## clean (100) surface of TiN, reaction MoO2(acac)2 → C10H13MoO6* + H* (by C-H scission, with the H going to the surface's N; MoO2(acac)2 = bis(acetylacetonato)dioxomolybdenum), 1.78 nm² surface unit cell
optB88-vdW//r2SCAN+rVV10 results
remark: not checked against measurements
energy change of reaction from isolated reactants to adsorbed products: -4.23 eV

## bare W(110) slab, reaction C6H18NSi2* → CH2* + C5H16NSi2* at a full inhibitor layer of hexamethyldisilazane (bound by SiMe3(NHSiMe3) → Si2C6H18N* + ½ H2; 2.0 per nm²), 1.48 nm² surface unit cell
r2SCAN+rVV10 results
remark: this method missed its lab check on layers' densities and losses; some of the layer's molecules broke further as it was packed; the products may lie far above their lowest places
energy of reaction to the adsorbed products: -0.24 eV

## amorphous SiO2 with 4.1 OH per nm², reaction [C7H5O2]* + HfCl4 → Cl* + [C7H5O2]HfCl3 at a full inhibitor layer of benzoic acid (bound by PhCOOH + OH* → C7H5O2* + H2O; 3.4 per nm²), less one molecule per cell,, 1.45 nm² cell
r2SCAN+rVV10 results
remark: not checked against measurements; one patch of a glass that a learned potential made; the slab has a lower form
ΔE_rxn (separated reactants → separated products): 0.46 eV

## native cobalt oxide, modelled as wurtzite CoO(0001) with 5.7 bridging OH/nm², reaction Ru(tmm)(CO)3 → C7H5O3Ru* + H* (by C-H scission; Ru(tmm)(CO)3 = tricarbonyl(trimethylenemethane)ruthenium) at a full inhibitor layer of ethanol (bound by EtOH + OH* → C2H5O* + H2O; 5.7 per nm²), 1.40 nm² surface unit cell
HSE06-D3(BJ)//r2SCAN+rVV10 results
remark: not checked against measurements; the inhibitors move aside, over an unknown barrier
energy change of reaction from isolated reactants to adsorbed products: 2.38 eV

## a-Si3N4 surface bearing 4.3 NH2 groups and 4.3 NH groups per nm², reaction N-H* + Ni(dmap)2 → N-Ni(dmap)* + Hdmap (Ni(dmap)2 = bis(1-dimethylamino-2-propoxo)nickel), 2.33 nm² surface unit cell
optB88-vdW//r2SCAN+rVV10 results
remark: not checked against measurements; a structure isn't fully relaxed; its edge-sharing tetrahedra may be unusually reactive; one patch of a glass that a learned potential made; the slab has a lower form
energy change of reaction from isolated reactants to adsorbed products: -0.27 eV
by-product desorption energy: 0.98 eV

## bare Cu(100) slab, reaction C4H9S* → C4H9* + S* at a full inhibitor layer of butanethiol (bound by BuSH → C4H9S* + ½ H2; 5.9 per nm²), 1.01 nm² surface unit cell
rev-vdW-DF2//r2SCAN+rVV10 results
remark: r2SCAN+rVV10 missed its lab check on layers' densities and losses; the products may lie far above their lowest places
energy of reaction to the adsorbed products: 0.44 eV

## bare Mo(110), reaction C6H17N2Si* → CH2* + C5H15N2Si* at a full inhibitor layer of bis(dimethylamino)dimethylsilane (bound by SiMe2(NMe2)2 → SiC6H17N2* + ½ H2; 2.0 per nm²), 1.54 nm² cell
r2SCAN+rVV10 results
remark: this method missed its lab check on layers' densities and losses; the products may lie far above their lowest places
energy of reaction to the adsorbed products: -0.36 eV

## amorphous HfO2 with 6.7 OH per nm², reaction Hf(NEtMe)4 → HfC12H32N4(H)* (in which the surface's O-H bond parts, with what it took from the surface in brackets; Hf(NEtMe)4 = tetrakis(ethylmethylamido)hafnium) at a full inhibitor layer of ethanol (bound by EtOH + OH* → C2H5O* + H2O; 5.9 per nm²), less one molecule per cell,, 1.19 nm² cell
optB88-vdW//r2SCAN+rVV10 results
remark: not checked against measurements; a product has no bond to the surface, and might desorb; one patch of a glass that a learned potential made
energy change of reaction from isolated reactants to adsorbed products: -0.82 eV

## clean (110) surface of NiAl, reaction Hf(NMe2)4 → Hf(NMe2)3* + NMe2* (Hf(NMe2)4 = tetrakis(dimethylamido)hafnium) at a full inhibitor layer of butanethiol (bound by BuSH → C4H9S* + ½ H2; 6.5 per nm²), less one molecule per cell,, 0.92 nm² surface unit cell
r2SCAN+rVV10 results
remark: not checked against measurements; a product has no bond to the surface, and might desorb; a surface atom is drawn up, over an unknown barrier; includes a rearrangement of the surface; the inhibitors move aside, over an unknown barrier; the reference layer relaxed to a lower form
energy change of reaction from isolated reactants to adsorbed products: 1.50 eV

## Mo native oxide, modeled as a-MoO3 with 4.1 OH/nm², reaction O-H* + MoCl5 → O-MoCl4* + HCl at a full inhibitor layer of acetic acid (bound by AcOH + OH* → C2H3O2* + H2O; 4.1 per nm²), less one molecule per cell,, 1.46 nm² surface unit cell
rev-vdW-DF2//r2SCAN+rVV10 results
remark: not checked against measurements; a structure isn't fully relaxed; one patch of a glass that a learned potential made; the reference layer relaxed to a lower form
ΔE_rxn (separated reactants → separated products): 0.11 eV

## Si(110), with one H on each top Si atom, reaction Si-H* + Hf(NEtMe)4 → Si-NEtMe* + HfH(NEtMe)3 (Hf(NEtMe)4 = tetrakis(ethylmethylamido)hafnium), 1.25 nm² cell
rev-vdW-DF2//r2SCAN+rVV10 results
remark: not checked against measurements
ΔE_rxn (separated reactants → separated products): 0.63 eV

## OH-terminated amorphous InGaZnO4 (6.9 OH nm⁻²), reaction O-H* + Ru(EtCp)2 → O-Ru(EtCp)* + EtCpH (Ru(EtCp)2 = bis(ethylcyclopentadienyl)ruthenium) at a full inhibitor layer of aniline (bound by aniline + OH* → C6H6N* + H2O; 4.3 per nm²), less one molecule per cell,, 1.16 nm² surface unit cell
rev-vdW-DF2//r2SCAN+rVV10 results
remark: not checked against measurements; a spectator ligand has slipped on or left its metal; one patch of a glass that a learned potential made; the slab has a lower form
energy change of reaction from isolated reactants to adsorbed products: 2.48 eV

## hydroxylated monoclinic ZrO2(-111), with 4.5 bridging OH per nm², reaction [C4H9S]* + Zr(NMe2)4 → NMe2* + [C4H9S]Zr(NMe2)3 (Zr(NMe2)4 = tetrakis(dimethylamido)zirconium) at a full inhibitor layer of butanethiol (bound by BuSH + OH* → C4H9S* + H2O; 3.0 per nm²), less one molecule per cell,, 1.33 nm² cell
ωB97M-V//r2SCAN+rVV10 results
remark: not checked against measurements
ΔE_rxn (separated reactants → separated products): 0.60 eV

## Si0.5Ge0.5(100) with Si-OH and Ge-H on every dimer, zigzagging between the two sides of the row, reaction HfCl4 → HfCl3* + Cl* (opening one of the surface's Si-Si bonds), 1.22 nm² surface unit cell
HSE06-D3(BJ)//r2SCAN+rVV10 results
remark: not checked against measurements; one random arrangement of the alloy
energy change of reaction from isolated reactants to adsorbed products: 1.23 eV

## model Ru native oxide: disordered RuO2 overlayer on Ru(0001), 3.8 OH per nm², reaction [C4H10O3P]H* + Ru(EtCp)2 → [C4H10O3P]Ru(EtCp)* + EtCpH (Ru(EtCp)2 = bis(ethylcyclopentadienyl)ruthenium) at a full inhibitor layer of butylphosphonic acid (bound by BuPO3H2 + OH* → PC4H10O3* + H2O; 3.8 per nm²), 1.57 nm² surface unit cell
rev-vdW-DF2//r2SCAN+rVV10 results
remark: not checked against measurements; a spectator ligand has slipped on or left its metal; its electronic state is in doubt; one patch of a glass that a learned potential made
energy change of reaction from isolated reactants to adsorbed products: 1.96 eV

## bare Pt(111) slab, reaction C4H7O* + H2 → butanal + H* at a full inhibitor layer of butanal (bound by butanal → C4H7O* + ½ H2; 5.4 per nm²), 1.67 nm² surface unit cell
rev-vdW-DF2//r2SCAN+rVV10 results
remark: r2SCAN+rVV10 missed its lab check on layers' densities and losses
ΔE_rxn (separated reactants → separated products): 0.47 eV

## hydrogen-terminated 4H-SiC(0001) surface with one H bonded to each topmost Si, reaction Si-H* + Hf(OtBu)4 → Si-OtBu* + HfH(OtBu)3 (Hf(OtBu)4 = tetrakis(tert-butoxo)hafnium), 1.56 nm² surface unit cell
ωB97M-V//r2SCAN+rVV10 results
remark: not checked against measurements; on the hexagonally stacked one of this polytype's two terraces
energy change of reaction from isolated reactants to adsorbed products: -0.30 eV
ΔE_rxn (separated reactants → separated products): 0.52 eV
by-product desorption energy: 0.82 eV

## uncovered WC(0001) terminated by W, reaction Ru(tmm)(CO)3 → C7H5O3Ru* + H* (by C-H scission; Ru(tmm)(CO)3 = tricarbonyl(trimethylenemethane)ruthenium), 0.88 nm² surface unit cell
optB88-vdW//r2SCAN+rVV10 results
remark: not checked against measurements
energy change of reaction from isolated reactants to adsorbed products: -6.01 eV

## bare Ru(0001) slab, reaction NiCp2 → Ni(C5H5)* + C5H5* (NiCp2 = bis(cyclopentadienyl)nickel) at a full inhibitor layer of (dimethylamino)trimethylsilane (bound by SiMe3(NMe2) → SiC5H14N* + ½ H2; 1.9 per nm²), 1.57 nm² surface unit cell
optB88-vdW//r2SCAN+rVV10 results
remark: not checked against measurements; the inhibitors move aside, over an unknown barrier
energy change of reaction from isolated reactants to adsorbed products: -2.28 eV

## bare cubic TaN(100), distorted, reaction Ru(EtCp)(dmpd) → C14H19Ru* + H* (by C-H scission, on the surface's metal atoms; Ru(EtCp)(dmpd) = (2,4-dimethylpentadienyl)(ethylcyclopentadienyl)ruthenium), 1.54 nm² surface unit cell
optB88-vdW//r2SCAN+rVV10 results
remark: not checked against measurements; its electronic state is in doubt; other bonds change too; the ideal slab's distortion is peculiar to this cell
energy change of reaction from isolated reactants to adsorbed products: -2.50 eV

## product state of O-H* + Mo(cht)(CO)3 → O-Mo(CO)3(cht·H)* on amorphous TiO2 with 4.1 OH per nm², reaction Mo(CO)3(cht·H)* + H2 → Mo(CO)2(cht·H)(H2)* + CO, 1.46 nm² surface unit cell
HSE06-D3(BJ)//r2SCAN+rVV10 results
remark: not checked against measurements; one patch of a glass that a learned potential made
energy change of reaction from isolated reactants to adsorbed products: 0.56 eV
ΔE_rxn (separated reactants → separated products): 0.92 eV
by-product desorption energy: 0.35 eV